{"compound": "ScAl", "space_group": "Pm-3m", "system": "Hf on Sc's site", "method": "PBEsol on r2SCAN geometries", "remark": "not checked against measurements", "dissolution energy of Hf with elemental bulk Hf and Sc as reference states [eV]": 0.49}
{"compound": "excess Mo atom in non-crystalline TiSi2O6", "system": "q = +1, midgap Fermi level, mean over the most stable site in each supercell", "method": "HSE06 on r2SCAN geometries", "remark": "not checked against measurements; a learned potential made the glass", "insertion energy relative to an isolated Mo atom [eV]": -3.84}
{"compound": "Ta2C", "space_group": "P-3m1", "system": "Ir on C's site", "method": "optB86b-vdW on r2SCAN geometries", "remark": "not checked against measurements", "solution energy of Ir relative to bulk Ir and diamond [eV]": 6.45}
{"compound": "single interstitial Sn atom in a-SiOCN:H with 11% H", "system": "in the 0 charge state, mean over the most stable site of each cell", "method": "HSE06 on r2SCAN geometries", "remark": "not checked against measurements; the glass is a bond-switching model", "insertion energy relative to an isolated Sn atom [eV]": -1.61}
{"compound": "TaN", "space_group": "P-62m", "system": "Ag substitutional on Ta, most favorable crystallographically distinct site", "method": "r²SCAN", "remark": "not checked against measurements; may not be converged with the cell's size", "dissolution energy of Ag with elemental bulk Ag and Ta as reference states [eV]": 4.73}
{"compound": "VN", "space_group": "P-6m2", "system": "one Cl atom captured by the V monovacancy, 6 N and 3 V around the Cl atom, energy to form the vacancy counted, Cl2 gas as the Cl source, removed V placed in a pure V reservoir", "method": "PBEsol on rescaled r2SCAN geometries", "remark": "not checked against measurements", "E_sol (no ZPE) [eV]": 9.03, "ZPE-corrected solution energy (ZPE from r2SCAN) [eV]": 9.06}
{"compound": "excess Al atom in non-crystalline La2Hf2O7", "system": "q = +1, midgap Fermi level, mean over the most stable site in each supercell", "method": "HSE06 on r2SCAN geometries", "remark": "not checked against measurements; a learned potential made the glass; charge or spin leaves the guest in some cells", "insertion energy relative to an isolated Al atom [eV]": -4.02}
{"compound": "HfN", "space_group": "Fm-3m", "system": "Cr substitutional on Hf", "method": "PBEsol on r2SCAN geometries", "remark": "not checked against measurements", "dissolution energy of Cr with elemental bulk Cr and Hf as reference states [eV]": 3.33}
{"compound": "VSi2", "space_group": "P6_222", "system": "one B atom captured by the V monovacancy, B adjacent to 4 Si and 3 V, including the cost of creating the vacancy, alpha-rhombohedral boron as B source, elemental reservoir for the removed V", "method": "PBEsol on rescaled r2SCAN geometries", "remark": "not checked against measurements", "E_sol (no ZPE) [eV]": 4.21}
{"compound": "ZrSi2", "space_group": "Cmcm", "system": "one F atom captured by the Si monovacancy, energetically preferred Si site, F adjacent to 2 Zr and 3 Si, includes forming the vacancy, fluorine uptake from HF giving off H2, removed atom going to pure silicon", "method": "r2SCAN+rVV10 on rescaled r2SCAN geometries", "remark": "not checked against measurements", "E_sol (no ZPE) [eV]": 0.83, "ZPE-corrected solution energy (ZPE from r2SCAN) [eV]": 0.77}
{"compound": "Al3Nb", "space_group": "I4/mmm", "system": "Ag substitutional on Al, lowest-energy inequivalent site, rich limits bounded by the elemental phases or spontaneous vacancy formation, competing compounds not considered", "method": "RPBE on r2SCAN geometries", "remark": "not checked against measurements", "solution energy of Ag under Nb-rich conditions, relative to bulk Ag [eV]": 0.43, "solution energy of Ag under Al-rich conditions, relative to bulk Ag [eV]": 0.99}
{"compound": "excess V atom in non-crystalline W2C", "system": "seeded in the largest open-volume sites and relaxed, site-averaged", "method": "PBEsol on r2SCAN geometries", "remark": "not checked against measurements; a learned potential made the glass; the glass settled further at some sites", "solution energy referenced to bulk V [eV]": -0.55}
{"compound": "an extra Ag atom in hydrogenated amorphous carbon (a-C:H) with 36% H", "system": "charge +1, Fermi level at mid-gap, mean over cells' lowest sites", "method": "PBEsol on r2SCAN geometries", "remark": "not checked against measurements; the glass is a bond-switching model", "solution energy referenced to bulk Ag [eV]": 2.26, "insertion energy relative to an isolated Ag atom [eV]": -0.83}
{"compound": "TiRu", "space_group": "Pm-3m", "system": "Ta substitutional on Ti", "method": "r²SCAN", "remark": "not checked against measurements", "dissolution energy of Ta with elemental bulk Ta and Ti as reference states [eV]": 0.66}
{"compound": "AlOs", "space_group": "Pm-3m", "system": "Ta substitutional on Os", "method": "optB86b-vdW on r2SCAN geometries", "remark": "not checked against measurements", "dissolution energy of Ta with elemental bulk Ta and Os as reference states [eV]": 0.41}
{"compound": "Ta", "space_group": "P4_2/mnm", "system": "substitutional Ag impurity, most favorable crystallographically distinct site", "method": "RPBE on r2SCAN geometries", "remark": "not checked against measurements", "solution energy of Ag relative to bulk Ag [eV]": 0.80}
{"compound": "an extra Ru atom in amorphous CaMgSi2O6", "system": "charge 0, mean over cells' lowest sites", "method": "PBEsol on r2SCAN geometries", "remark": "not checked against measurements; a learned potential made the glass", "solution energy referenced to bulk Ru [eV]": 4.42, "insertion energy relative to an isolated Ru atom [eV]": -3.35}
{"compound": "WC", "space_group": "P-6m2", "system": "Ga on C's site", "method": "RPBE on r2SCAN geometries", "remark": "not checked against measurements", "solution energy of Ga relative to bulk Ga and diamond [eV]": 5.89}
{"compound": "excess Cr atom in non-crystalline InGaZnO4", "system": "q = +3, midgap Fermi level, mean over the most stable site in each supercell", "method": "PBEsol on r2SCAN geometries", "remark": "not checked against measurements; a learned potential made the glass; an electronic state is unsure", "solution energy referenced to bulk Cr [eV]": -3.47, "insertion energy relative to an isolated Cr atom [eV]": -8.21}
{"compound": "Pd2Si", "space_group": "P-62m", "system": "Li in an interstitial position", "method": "PBEsol on r2SCAN geometries", "remark": "not checked against measurements", "solution energy of Li relative to bulk Li [eV]": -0.14}
{"compound": "excess Rh atom in non-crystalline As2Se3", "system": "q = -1, midgap Fermi level, mean over the most stable site in each supercell", "method": "r²SCAN", "remark": "not checked against measurements; a learned potential made the glass; the guest binds to a flaw of the glass in some cells", "solution energy referenced to bulk Rh [eV]": -0.70, "insertion energy relative to an isolated Rh atom [eV]": -6.10}
{"compound": "excess Ba atom in non-crystalline La2O3", "system": "q = +2, midgap Fermi level, mean over the most stable site in each supercell", "method": "DD-PBE0 on r2SCAN geometries", "remark": "not checked against measurements; a learned potential made the glass; the glass settled further in some cells", "insertion energy relative to an isolated Ba atom [eV]": -4.69}
{"compound": "Hf", "space_group": "P6_3/mmc", "system": "Li in an interstitial position", "method": "r²SCAN", "remark": "not checked against measurements", "solution energy of Li relative to bulk Li [eV]": 2.86}
{"compound": "HfC", "space_group": "Fm-3m", "system": "Os substitutional on C", "method": "PBEsol on r2SCAN geometries", "remark": "not checked against measurements", "solution energy of Os relative to bulk Os and diamond [eV]": 7.97}
{"compound": "single Ga interstitial in silicon-rich amorphous SiN:H with 13% H content", "system": "q = +1, midgap Fermi level, mean over the most stable site in each supercell", "method": "r2SCAN+rVV10 on r2SCAN geometries", "remark": "not checked against measurements; the glass is a bond-switching model", "solution energy referenced to bulk Ga [eV]": 1.23, "insertion energy relative to an isolated Ga atom [eV]": -1.80}
{"compound": "excess Zr atom in non-crystalline Ru46W28N26", "system": "seeded in the largest open-volume sites and relaxed, site-averaged", "method": "r²SCAN", "remark": "not checked against measurements; a learned potential made the glass", "solution energy referenced to bulk Zr [eV]": -2.25}
{"compound": "tantalum interstitial in hydrogenated silicon nitride glass (SiN:H), 20 at.% hydrogen", "system": "q = +1, midgap Fermi level, mean over the most stable site in each supercell", "method": "DD-PBE0 on r2SCAN geometries", "remark": "not checked against measurements; the glass is a bond-switching model; the glass settled further in some cells", "insertion energy relative to an isolated Ta atom [eV]": -5.89}
{"compound": "Al3Ni2", "space_group": "P-3m1", "system": "Cr substitutional on Ni, Δμ_i ≤ 0 and vacancy E_f ≥ 0 as the only bounds on the rich limits, no limits from other compounds", "method": "PBEsol on r2SCAN geometries", "remark": "not checked against measurements", "solution energy of Cr under Ni-rich conditions, relative to bulk Cr [eV]": 2.71, "solution energy of Cr under Al-rich conditions, relative to bulk Cr [eV]": 1.16}
{"compound": "Al3Ru2", "space_group": "I4/mmm", "system": "K substitutional on Al, most favorable crystallographically distinct site", "method": "optB86b-vdW on r2SCAN geometries", "remark": "not checked against measurements", "dissolution energy of K with elemental bulk K and Al as reference states [eV]": 6.21}
{"compound": "Ti2N", "space_group": "P4_2/mnm", "system": "Na substitutional on Ti", "method": "r²SCAN", "remark": "not checked against measurements", "dissolution energy of Na with elemental bulk Na and Ti as reference states [eV]": 3.72}
{"compound": "WSi2", "space_group": "I4/mmm", "system": "one P atom captured by the W monovacancy, 7 Si and 1 W around P, counting W vacancy formation relative to pure W, P supplied by PH3 with loss of H2", "method": "PBEsol on rescaled r2SCAN geometries", "remark": "not checked against measurements; vacancy energies converge slowly with the cell's size in this crystal", "E_sol (no ZPE) [eV]": 4.74, "ZPE-corrected solution energy (ZPE from r2SCAN) [eV]": 4.56}
{"compound": "excess Si atom in non-crystalline Ru80P20", "system": "seeded in the largest open-volume sites and relaxed, site-averaged", "method": "RPBE on r2SCAN geometries", "remark": "not checked against measurements; a learned potential made the glass", "solution energy referenced to bulk Si [eV]": -0.60}